Simulation summary

Formula, Method, Vibrational free energy F_vib at T = 50 K [meV atom⁻¹], Vibrational free energy F_vib at T = 100 K [meV atom⁻¹], Vibrational free energy F_vib at T = 200 K [meV atom⁻¹], Vibrational free energy F_vib at T = 298 K [meV atom⁻¹], Vibrational free energy F_vib at T = 600 K [meV atom⁻¹], Vibrational free energy F_vib at T = 1000 K [meV atom⁻¹]
K2NiF4-type K₂FeF₄, r²SCAN+U, 36, 33, 15, -13, -141, -370